{"formula": "Cs4Na2Y2O2F10", "sg": "Immm", "xc": "r2SCAN+rVV10", "formation energy [eV/atom]": -3.32}